{"formula": "3C-SiC", "case": "Mn on C's site, charge +1, 2 unpaired electrons, Mn relaxed off the site, like an interstitial beside a vacancy, no free-carrier scattering, 1e20 defects/cm³", "xc": "PBEsol (partly with r²SCAN force constants) + T-matrix and Boltzmann transport", "remark": "the same calculation in r2SCAN missed its lab check on dopants that give free carriers; the defect's scattering is probably a little low; leaves out scattering by the defect's spin or reorientation; from a small supercell, whose images affect the defect strongly", "avg. phonon-defect scattering rate (ΔIFC only, f = 2 THz) [ns⁻¹]": 0.48, "avg. phonon-defect scattering rate (ΔIFC only, f = 3 THz) [ns⁻¹]": 3.2, "avg. phonon-defect scattering rate (ΔIFC only, f = 4 THz) [ns⁻¹]": 17, "avg. phonon-defect scattering rate (ΔIFC only, f = 6 THz) [ns⁻¹]": 180, "avg. phonon-defect scattering rate (ΔIFC only, f = 8 THz) [ns⁻¹]": 170, "avg. phonon-defect scattering rate (ΔIFC only, f = 12 THz) [ns⁻¹]": 150}